Simulation summary

According to r²SCAN, the (100) tetragonal Sc1 Si1 Zr1 surface in P4/nmm (8.0 Å thin film) has a γ_surf of 1.6 J/m2.